Simulation summary

compound; symmetry; system; method; remark; result
Si2N2O; -; primary Si recoil, sinoite-type, c < b < a setting, N_3O_1 site, 200-atom supercell, 0 K, PKA direction ~3° from [010], 31° from a nearest-neighbour bond direction, impact parameter 0.9 Å to the N atom 1.5 Å ahead; r2SCAN molecular dynamics; not checked against measurements; stored defect energy after relaxation (51.4 eV PKA) 14.33 eV
InGaZnO4; -; recoiling O atom, layered, Ga/Zn-ordered structure, axes b < a < c, bonded to 1 Ga and 3 In, 182-atom cell at 0 K, kicked about 3° off [100], 62° from pointing at a bonded neighbour, on a line that passes 0.9 Å from the In atom 3.9 Å ahead; r2SCAN molecular dynamics; "not checked against measurements; may depend on the k-points and the cell's size"; stored defect energy after relaxation (14.3 eV PKA) 6.22 eV
Sb2Te3; -; primary Te recoil, tetradymite structure, PKA bonded to 3 Sb, 140-atom supercell at 0 K, r2SCAN+rVV10 lattice constants, recoil direction [0.68 -1 0.32 0.05], 28° off the nearest bond direction, impact parameter 1.2 Å to the Te atom 4.1 Å ahead, single trajectory at a PKA energy of 18.8 eV; PBEsol on r2SCAN geometries; not checked against measurements; stored energy E_stored of the displacement damage after structural relaxation 2.89 eV
cubic AlAs; F-43m; primary Al recoil, E_PKA = 29.7 eV, one run, T = 0 K, 144 atoms, CN = 4 (As), initial velocity along [-1 0.15 0.55], 46° off the PKA→bonded neighbor vector, impact parameter b = 1.1 Å to As 4.6 Å ahead; PBEsol on r2SCAN geometries; not checked against measurements; stored energy E_stored of the displacement damage after structural relaxation 9.91 eV